Simulation summary

AuPd3 (Cmmm), under an applied pressure of 3 GPa
functional: optB88-vdW
electronic density of states near the Fermi level (within about 0.2 eV): 1.499 states/eV per atom
average Fermi velocity: 2.625 10⁵ m/s

AlB2-type HfB2, +3% [1-100] uniaxial strain
functional: HSE
electronic density of states near the Fermi level (within about 0.2 eV): 0.086 states/eV per atom

Y2VCo2 (Immm)
functional: r²SCAN
electronic density of states near the Fermi level (within about 0.2 eV): 1.116 states/eV per atom

FeAuSb4 (P2/m), (001) biaxial strain, ε = +1.5%
functional: GGA-PBEsol
electronic density of states near the Fermi level (within about 0.2 eV): 0.535 states/eV per atom
strain energy Es: 5.694 meV atom⁻¹
half-trace of the in-plane stress tensor (compression negative): 2.636 GPa

V3NbAl2N2 (P3m1)
functional: r²SCAN
electronic density of states near the Fermi level (within about 0.2 eV): 0.554 states/eV per atom

Te (Pm-3m), under an applied pressure of 1.5 GPa
functional: vdW-DF3-opt2
electronic density of states near the Fermi level (within about 0.2 eV): 0.542 states/eV per atom
average Fermi velocity: 16.18 10⁵ m/s

BiRuF6 (R-3)
functional: MS-PBEl
electronic density of states near the Fermi level (within about 0.2 eV): 0.905 states/eV per atom
spin polarisation of the electronic states near the Fermi level: -100 %
maximum site-projected spin moment: 0.827 μB

MoPt3Cu2 (P4/mmm), under biaxial strain of +1% in the (001) plane, other dimensions fixed
functional: r²SCAN
electronic density of states near the Fermi level (within about 0.2 eV): 0.587 states/eV per atom
strain energy Es: 4.347 meV atom⁻¹
half-trace of the in-plane stress tensor (compression negative): 4.924 GPa

Nb4Au (Fmmm), -2.4% [001] uniaxial strain
functional: r²SCAN
electronic density of states near the Fermi level (within about 0.2 eV): 0.915 states/eV per atom
strain energy Es: 4.740 meV atom⁻¹
uniaxial stress σ (positive in tension): -3.508 GPa

CoPtPdSi3 (P4mm), at 20 GPa
functional: rSCAN
electronic density of states near the Fermi level (within about 0.2 eV): 0.414 states/eV per atom

Rh5Cu2 (Immm), +2.4% [001] uniaxial strain
functional: r2SCAN+D3(BJ)-ATM
remark: doubtful: the average over energy may be far from the value at the Fermi level itself, and can even change the other way
electronic density of states near the Fermi level (within about 0.2 eV): 1.256 states/eV per atom

Sr2CoPt3Si4 (P-4m2)
functional: r²SCAN
electronic density of states near the Fermi level (within about 0.2 eV): 0.418 states/eV per atom
spin polarisation of the electronic states near the Fermi level: 0.57 %
arithmetic mean of the Voigt and Reuss shear moduli: 50.76 GPa
Hill Young's modulus EH: 132.8 GPa
elastic constant C11: 181.6 GPa
elastic constant C12: 68.01 GPa